Calculated properties

AgCu₄Sn (space group #216); DFT-HSE06; electronic density of states near the Fermi level (within about 0.2 eV): 0.313 states/eV per atom
Ag2Cu3Al5 (space group Cm), -2.4% biaxial strain in the (100) plane, other dimensions held; DFT (LDA); electronic density of states near the Fermi level (within about 0.2 eV): 0.221 states/eV per atom
Fe₂CoB₂ (space group #71), at 10 GPa; N12; electronic density of states near the Fermi level (within about 0.2 eV): 0.801 states/eV per atom; near-EF spin polarization: -29.86 %; highest spin moment of any atom: 1.487 Bohr magnetons
RhPd₈ (space group #139), biaxially strained by +0.75% in the (001) plane; DFT-r2SCAN; electronic density of states near the Fermi level (within about 0.2 eV): 2.099 states/eV per atom; elastic strain energy: 0.656 meV atom⁻¹; average in-plane normal stress (+ tensile, − compressive): 1.068 GPa